Calculations on wurtzite-structure GaN with 18.8% cation-site occupancy by hafnium and 6.25% charge-compensating metal-site vacancies (0 GPa, Ga36Hf9N48 quasirandom supercell, single configuration) with LDA (remark: the same calculation in r2SCAN+rVV10 missed its lab check) yield an optical permittivity perpendicular to c of 6.10 and an optical permittivity along c of 6.31.

Calculations on Si_La–H_i in hexagonal lanthana (ground-state configuration in each charge state) with DD-r2SCAN (remark: not checked against measurements) yield a relaxation volume (charge +2, Fermi level at the valence band top) of 1.3 Å³, a relaxation volume (charge +2, Fermi level at the conduction band bottom) of 2.3 Å³, a slope of the formation energy with tensile biaxial strain in the (001) plane (charge +2, Fermi level at the valence band top) of 263 meV/%, a slope of the formation energy with tensile strain under uniaxial stress along [100] (charge +2, Fermi level at the valence band top, minimum over orientations) of 6 meV/% and a slope of the formation energy with tensile strain under uniaxial stress along [100] (charge +2, Fermi level at the valence band top, maximum over orientations) of 73 meV/%.

With HSE06, we obtain for the Ag_Ga defect in IGZO (InGaZnO4) (P2/m, No. 10) (Ga and Zn ordered in rows, charge +1, spin 1/2, about Cs symmetry, nucleus: O with 2 Zn at 1.99 to 2.00 Å, 1 Ga at 2.14 Å and 1 Ag at 2.25 Å, with the most spin) an isotropic ¹⁷O hyperfine coupling a of -45.4 MHz, an axial ¹⁷O hyperfine coupling b (A∥ = a + 2b) of -97.7 MHz, a quadrupole coupling eQVzz/h of ¹⁷O of -12.1 MHz, a field-gradient asymmetry η of 0.08, a net spin on the atom (in its Voronoi cell) of 0.627 electrons and a net s spin on the atom (in its PAW sphere) of 0.010 electrons.

Calculations on the reaction O-[C3H9Si]* + Ru(acac)3 → O-Ru(acac)2* + [C3H9Si]acac (Ru(acac)3 = tris(acetylacetonato)ruthenium) at a full inhibitor layer of (dimethylamino)trimethylsilane (bound by SiMe3(NMe2) + H* → SiC3H9* + C2H7N; 2.8 per nm²), less one molecule per cell, on a-SiO2 with an OH site density of 4.1 sites/nm² (at a gas pressure of 10 Pa, in a 1.45 nm² simulation cell) with transition-state theory on optB88-vdW//r2SCAN+rVV10 (remark: not checked against measurements; a higher saddle may lie on the way; crowded by its periodic images; one patch of a glass that a learned potential made; the slab has a lower form; with estimated vibrations) yield a log10 of the net rate per site in s⁻¹, ignoring competing reactions (150 °C) of -32.3, a log10 of the net rate per site in s⁻¹, ignoring competing reactions (250 °C) of -27.1 and a log10 of the net rate per site in s⁻¹, ignoring competing reactions (350 °C) of -23.5.

Calculations on iridium monosilicide (IrSi) (Pnma, No. 62) with PBEsol + non-self-consistent spin-orbit coupling on rescaled r2SCAN geometries (remark: not checked against measurements) yield a bulk ballistic conductance per area at 300 K (along [100]) of 0.193 ×10¹⁵ S/m².

With harmonic transition-state theory on rev-vdW-DF2, we obtain for the reaction AlH3Cl(a) → AlH2Cl(a) + H(a) on Al-terminated γ-TiAl(110) (remark: this method missed its lab check on barriers; a bond is so stretched that an adsorbate may be little more than its pieces) a log10 of the forward rate constant in s⁻¹ (200 °C) of 12.3, a log10 of the forward rate constant in s⁻¹ (300 °C) of 12.4, a log10 of the forward rate constant in s⁻¹ (400 °C) of 12.6 and a log10 of the backward rate constant in s⁻¹ (300 °C, per site at unit coverages) of 9.9.

Calculations on a Zn atom (bonded to 3 O; to 4 O without the defect; 1.77 Å from the defect) at an O vacancy holding one H (charge -1; as H on metal; the missing O was bonded to 1 In and 3 Zn; nearest metals In at 1.4 Å, Zn at 1.8 Å, Zn at 2.1 Å, Zn at 2.7 Å and Zn at 3.3 Å) in amorphous InZnO_x (In/Zn = 1/3) with r2SCAN (remark: such values missed their lab check; a learned potential made the glass; it may ionize in a larger cell; metals trap two of the electrons, and in HSE06 such forms are almost never as stable as charge +1; the sign means little, as η is near 1) yield a quadrupole coupling C_Q of ⁶⁷Zn of -15.2 MHz and a field-gradient asymmetry η of 0.97.

With HSE06 on r2SCAN+rVV10 geometries, we obtain for ZrO2:Sc (Pca2₁, 6.25% cation-site substitution, 1.56% of O sites vacant for charge balance) (film orientation (111), -3% biaxial strain, single quasi-random Zr30Sc2O63 supercell, lowest unconstrained path located for switching 32 formula units) (remark: not checked against measurements; the path passes a structure below both polar states) a switching barrier of 4.5 meV per formula unit.

Calculations on the etch step *W + *Cl → WCl(g) (the W is an adatom, and takes Cl from the terrace) on W(110) with 0.9 Cl per nm² on its terrace (1.13 nm² cell) with r2SCAN+rVV10 (remark: not checked against measurements; a higher saddle may lie on the way) yield an activation barrier of 0.61 eV and a reverse barrier (from the adsorbed products) of 0.24 eV.

Calculations on a regular Al-O bond near the interface of Al2O3 on GaN(0001) (1.6 Å into the amorphous Al2O3 from interface 1, the Ga face, (0001), of GaN against Al2O3, total charge 0, reaction: among the atoms of Al-O + H2, a step that breaks Ga-O, O-Al and H-H and forms Ga-H and O-H) with HISS (remark: one path at one site in one model; not checked against measurements) yield a reaction energy (final less initial state) of 0.37 eV.

With rev-vdW-DF2, we obtain for substitutional Zn at a site 4.5 Å below the Pd(111) surface a height of Zn above the clean surface's top atoms of -4.51 Å, a displacement of Zn from the lattice site of 0.01 Å, a distance from Zn to the nearest Pd of 2.73 Å, a Bader charge of Zn of 0.55 e and a largest displacement of a host atom of 0.03 Å.

With r2SCAN, we obtain for an extra Mo atom in organosilicate glass (SiCOH) with CH2 as a quarter of its bridges (in the +1 charge state, mean over the most stable site of each cell) (remark: the glass is a bond-switching model) a Bader charge of Mo of 1.26 e and a net spin moment of 3.7 μB.

Calculations on intermetallic PtAg3 (Pm-3m, No. 221) (r2SCAN lattice parameters and atomic positions) with HSE06 yield a ballistic conductance per area (across the (001) plane) of 0.692 ×10¹⁵ S/m², a ballistic conductance per area (across the (110) plane) of 0.730 ×10¹⁵ S/m² and a ballistic conductance per area (across the (111) plane) of 0.718 ×10¹⁵ S/m².

With r2SCAN, we obtain for the perfect 60° dislocation in ZnTe (F-43m) (Burgers vector 1/2⟨110⟩, line along ⟨110⟩, glide plane (111), core structure: glide set, with a 5/7 ring and a single period, dipole array with cores 21 Å apart) (remark: not checked against measurements; the cell has little or no gap, so it may not be converged) a smallest bond angle (at the Zn core) of 92 degrees and a largest bond angle (at the Zn core) of 148 degrees.

Calculations on a Zn atom (neighbours O at 1.93, 1.94, 2.11 and 2.17 Å; H at 2.05 Å; nearest metal Zn at 2.87 Å; 2.05 Å from the defect) at interstitial H (charge 0; as H on metal; nearest metals Zn at 1.7 Å, Zn at 1.8 Å, Zn at 2.1 Å, Zn at 3.5 Å and Ga at 3.5 Å) in In-Ga-Zn oxide (amorphous, 2:1:3 metal atomic ratio) with LAK on r2SCAN geometries (remark: a learned potential made the glass; the structure isn't a minimum in HSE06; this form is never the stable one in HSE06) yield a net s spin on the atom (in its PAW sphere) of -0.002 electrons, a net p spin on the atom (in its PAW sphere) of 0.001 electrons and a net d spin on the atom (in its PAW sphere) of 0.019 electrons.

Calculations on Si3H8 adsorbed on Si-terminated TaSi2(10-12) precovered with 9.2 Cl per nm² (simulation cell of 1.53 nm² in the surface plane) with rev-vdW-DF2 (remark: may include a further rebuilding of the surface; the layer is metastable; a rough estimate, and no saddle; the path's top lies elsewhere) yield an energy to press the molecule through the layer, relative to the gas of 1.58 eV.

With LC-ωPBE-D3(BJ)/SMD//B3LYP-D4, we obtain for the aqueous oxidation of the Ge-Si bond of Ge(OH)3-SiH3 (a cluster model of SiGe) by peracetic acid (3 further explicit waters, etchant at 1 mol/L, an alternative to the lowest path found, one-step oxidation) (remark: this method missed its lab check; ωB97M-V's barriers for Ge and SiGe are far above those from measured etch rates) a Gibbs energy barrier at 25 °C (largest rise from the reactants or any minimum reached first) of 84.8 kJ/mol.

With one-shot HSE06 on r2SCAN+rVV10 orbitals and geometries, we obtain for a free-standing (100) film of 8 cation layers cut from tetragonal (P42/nmc) ZrO2 (indexed on a 3.6 × 3.6 × 5.2 Å cell, with 4 H2O taken up on each face per 37 Å² cell) (remark: this method missed its lab check; some molecules are loosely bound and turn easily; sensitive to the arrangement of H; the k-mesh can miss a band edge) an ionisation energy (from the bulk band edge, mean of both faces) of 8.12 eV.

With ωB97X-D3(BJ), we obtain for gaseous MoH2Cl2⁺ (quartet, rearranged, cation of: dichlorodihydridomolybdenum) (remark: a ground state's spin is unsure) a highest Hirshfeld spin population on one H atom of 0.05 and a Hirshfeld spin population on each Cl atom of 0.16.

With PBEsol, we obtain for the Σ33 (714)[11-2] symmetric tilt grain boundary in rock-salt TiN (remark: not checked against measurements) a work of separation of 2.81 J/m².

With r2SCAN+rVV10, we obtain for Hf0.5Zr0.5O2:Mg (Pca2₁, 3.12% cation-site substitution, 1.56% of O sites vacant for charge balance) (film orientation (001), -3% biaxial strain, single quasi-random Zr16Hf15MgO63 supercell, lowest unconstrained path located for switching 32 formula units) a volume per cation site (at the transition state) of 32.23 Å³ and a theoretical band gap (at the transition state) of 4.2 eV.

With LDA, we obtain for ZrO2:Sr (Pca2₁, 3.12% cation-site substitution, 1.56% of O sites vacant for charge balance) (film orientation (111), biaxial strain -3%, alloy model: one Zr31SrO63 SQS, domain state: single, tensor axes: 1 = long axis, 3 = P direction from the fluorite reference) (remark: not checked against measurements) a piezoelectric constant e33 of -3.56 C/m², a piezoelectric constant e31 of -0.94 C/m², a piezoelectric constant e32 of -2.68 C/m², a piezoelectric constant e15 of -0.06 C/m² and a piezoelectric constant e24 of 0.77 C/m².

With r2SCAN+rVV10//rev-vdW-DF2, we obtain for SiH3Cl(a) → SiH3(a) + Cl(a) on Si-terminated t-MoSi2(112) predosed to a coverage of 12.1 O atoms/nm² (simulation cell of 1.24 nm² in the surface plane) (remark: the same calculation in rev-vdW-DF2 missed its lab check on clean surfaces' barriers; the layer has a lower arrangement that the search missed; the surface itself rearranges; may include a further rebuilding of the surface; it binds differently on the clean surface) an energy of the transition state less that on the clean surface, both relative to the gas of 0.70 eV.

Calculations on the gas-phase electron-impact dissociative ionization e + GeCl3(O2CH) → GeCl3⁺ + O2CH + 2e with r2SCAN-D4//ωB97X-D3(BJ) (remark: not checked against measurements) yield a thermochemical threshold energy at 0 K of 12.00 eV.

Calculations on the gas-phase reaction TaCl4(dmp) → TaCl4 + dmp (dmp: 3-dimethylaminopropyl) with a collision-limit estimate on r2SCAN-D4//PBE0-D3(BJ) (remark: not checked against measurements) yield a log10 of an upper bound on the high-pressure rate constant in s⁻¹ (200 °C) of -9.2, a log10 of an upper bound on the high-pressure rate constant in s⁻¹ (300 °C) of -3.9 and a log10 of an upper bound on the high-pressure rate constant in s⁻¹ (400 °C) of -0.1.

Calculations on one Zn atom on free-standing monolayer 1T-SnS2 with one S vacancy in the upper face with r2SCAN+rVV10 (remark: this method missed its lab check; a lower state that displaces an atom of the sheet isn't counted) yield a binding energy (at its deepest site, against the free atom, positive if bound) of 2.10 eV, an energy relative to bulk Zn (at its deepest site) of -0.41 eV and an energy relative to an adatom on the pristine sheet (at its deepest site) of -0.92 eV.

Calculations on layered hexagonal (held flat) AlN with Nd on 33.3% of the cation sites (stress-free, one quasi-random Al32Nd16N48 cell) with LDA (remark: not checked against measurements) yield a lattice constant a of 3.553 Å and a lattice constant c of 4.662 Å.

With RPBE on rescaled r2SCAN geometries, we obtain for one F atom captured by the N monovacancy in tantalum mononitride (TaN) (P-62m, No. 189) (F coordination: 5 Ta, incl. E_f(V_N) vs. elemental N, F source: F2 gas) (remark: not checked against measurements) a solution energy (without zero-point energy) of 2.25 eV and a solution energy (with zero-point energy from r2SCAN) of 2.27 eV.

With ωB97X-D3(BJ), we obtain for gaseous SiEtF⁻ (doublet, anion of: ethylfluorosilicon) a Si-C distance (center to ligand) of 1.950 Å, a Si-F distance of 1.706 Å and a C-Si-F angle of 96 degrees.

With rev-vdW-DF2, we obtain for Si-terminated CoSi2(111) with one Co atom 0.7 Å below the surface replaced by Al (Al does not stay on-site when relaxed) (remark: this method missed its lab check on pure metals; the thin clean slab is slightly more stable with its upper planes slid) a substitution energy (Al taken from solid Al, Co returned to ferromagnetic solid Co) of 1.09 eV and a segregation energy (from the like site 3.8 Å deep, negative if this site is favored) of -1.32 eV.

Calculations on fluorine substituting for oxygen in amorphous indium zinc oxide with In:Zn = 2:1 (O site originally coordinated by two Zn at 1.89 and 1.98 Å and two In at 2.15 and 2.18 Å) with r2SCAN (remark: a learned potential made the glass; not checked against measurements; one site in one model; in a larger cell the conduction band may take its electrons) yield a transition level below conduction band (+1/-1) of -1.33 eV.

With r2SCAN ΔSCF on HSE06 geometries, we obtain for an Al atom (bonded to 4 O at 1.78 to 2.12 Å; 1.7 Å from the defect's centre; 2.0 Å into the amorphous Al2O3 from the interface) at an O vacancy (charge 0; 3.3 Å into the amorphous Al2O3 from the interface) in a stack of Al2O3/In0.5Ga0.5As(001) stack (cation-terminated substrate) (remark: atoms' shifts narrowly missed their lab check; one small model of the interface; the alloy is an ordered stand-in; the frozen core made Al's shifts 12% off in test molecules) a core-level Al 2p binding-energy shift (relative to the same atom without the defect) of -0.28 eV.